Al3Ni in the amorphous state (melt-quenched) was studied in r²SCAN on PBEsol geometries (remark: not fully relaxed; a learned potential made the glass), where its approximate Al contribution to the projected density of states at the Fermi level equals 34 % and its approximate Ni contribution to the projected density of states at the Fermi level equals 66 %. Randomly distributed substitutional P on Si sites in CoSi (space group #198) (6.2 per 100 lattice sites, or 12% of the Si sites) was studied in r²SCAN on PBEsol geometries, where its approximate Co share of the projected DOS at the Fermi level equals 93 %, its approximate Si share of the projected DOS at the Fermi level equals 6 % and its approximate P share of the projected DOS at the Fermi level equals 2 %. Chemical (antisite) disorder in Pd2Si (space group #189) (long-range order parameter 0.76, where 1 is ordered and 0 random) was studied in r²SCAN on PBEsol geometries (remark: the lattice partly rebuilt itself on relaxing; a cell changed shape, which a film might not allow; not fully relaxed), where its approximate Si share of the projected DOS at the Fermi level equals 14 % and its approximate Pd share of the projected DOS at the Fermi level equals 86 %. Nitrogen atoms inserted at random interstitial positions in WSi2 (space group #139) (3.2 per 100 lattice sites) was studied in r²SCAN on PBEsol geometries, where its approximate W share of the projected DOS at the Fermi level equals 84 %, its approximate Si share of the projected DOS at the Fermi level equals 14 % and its approximate N share of the projected DOS at the Fermi level equals 2 %. Ti54Si36N10 in the amorphous state (melt-quenched) was studied in r²SCAN on PBEsol geometries (remark: a learned potential made the glass), where its approximate Ti contribution to the projected density of states at the Fermi level equals 94 %, its approximate Si contribution to the projected density of states at the Fermi level equals 5 % and its approximate N contribution to the projected density of states at the Fermi level equals 1 %. Within r²SCAN on PBEsol geometries, oxygen atoms inserted at random interstitial positions in Al3Nb (space group #139) (D022 structure, 12.0 per 100 lattice sites) is found to have an approximate Al share of the projected DOS at the Fermi level of 10 %, an approximate Nb share of the projected DOS at the Fermi level of 85 % and an approximate O share of the projected DOS at the Fermi level of 5 %. Within r²SCAN on PBEsol geometries, randomly distributed substitutional P on Rh sites in Rh (space group #225) (12.0 per 100 lattice sites) (remark: many defects may have changed form on relaxing) is found to have an approximate Rh share of the projected DOS at the Fermi level of 99 % and an approximate P share of the projected DOS at the Fermi level of 1 %. Randomly distributed substitutional Ca on Al sites in Al4Ca (space group #139) (6.0 per 100 lattice sites, or 8% of the Al sites) was studied in r²SCAN on PBEsol geometries (remark: the lattice partly rebuilt itself on relaxing), where its approximate Ca share of the projected DOS at the Fermi level equals 40 % and its approximate Al share of the projected DOS at the Fermi level equals 60 %. Randomly located rhenium vacancy defects (V_Re) in Al6Re (space group #63) (6.1 per 100 lattice sites, or 43% of the Re sites) was studied in r²SCAN on PBEsol geometries (remark: the perfect host distorts too), where its approximate Al share of the projected DOS at the Fermi level equals 60 % and its approximate Re share of the projected DOS at the Fermi level equals 40 %. Within r²SCAN on PBEsol geometries, W60N15O25 in the amorphous state (melt-quenched) (remark: its elements have begun to separate, so it may depend on the cell's size; a learned potential made the glass) is found to have an approximate W contribution to the projected density of states at the Fermi level of 92 %, an approximate N contribution to the projected density of states at the Fermi level of 3 % and an approximate O contribution to the projected density of states at the Fermi level of 5 %. Randomly placed Si atoms on Ta sites in TaC (space group Fm-3m) (5.8 per 100 lattice sites, or 12% of the Ta sites) was studied in r²SCAN on PBEsol geometries, where its approximate Ta share of the projected DOS at the Fermi level equals 80 %, its approximate C share of the projected DOS at the Fermi level equals 16 % and its approximate Si share of the projected DOS at the Fermi level equals 3 %. Oxygen atoms inserted at random interstitial positions in CoSi2 (space group #225) (2.9 per 100 lattice sites) was studied in r²SCAN on PBEsol geometries, where its approximate Co share of the projected DOS at the Fermi level equals 78 %, its approximate Si share of the projected DOS at the Fermi level equals 22 % and its approximate O share of the projected DOS at the Fermi level equals 1 %. Within r²SCAN on PBEsol geometries, randomly placed Ni vacancies in NiAl (space group Pm-3m) (11.8 per 100 lattice sites, or 24% of the Ni sites) is found to have an approximate Ni share of the projected DOS at the Fermi level of 87 % and an approximate Al share of the projected DOS at the Fermi level of 13 %. Within r²SCAN on PBEsol geometries, Ta54Al36C10 in the amorphous state (melt-quenched) (remark: a learned potential made the glass) is found to have an approximate Ta contribution to the projected density of states at the Fermi level of 94 %, an approximate Al contribution to the projected density of states at the Fermi level of 5 % and an approximate C contribution to the projected density of states at the Fermi level of 2 %. Within r²SCAN on PBEsol geometries, randomly distributed substitutional Rh on Al sites in RhAl (space group #221) (6.1 per 100 lattice sites, or 12% of the Al sites) is found to have an approximate Rh share of the projected DOS at the Fermi level of 100 % and an approximate Al share of the projected DOS at the Fermi level of 0.0 %. Randomly located cobalt vacancy defects (V_Co) in CoAl (space group #221) (11.8 per 100 lattice sites, or 24% of the Co sites) was studied in r²SCAN on PBEsol geometries, where its approximate Co share of the projected DOS at the Fermi level equals 94 % and its approximate Al share of the projected DOS at the Fermi level equals 6 %.